Computed values

Mg$_{3}$Y$_{2}$Cu$_{2}$ (space group Cmmm, No. 65) | HSE06 (remark: doubtful: it relaxed to a cell whose proportions differ from the given one's by over 8%) | formation enthalpy -0.17 eV atom⁻¹